Calculated properties

Task: estimate the PET-MAD-S 1.6 (machine-learned potential) result for triclinic Zn4Si3GeN8 [No. 1] (at 3 GPa).
Answer: volume 10.4 A^3/atom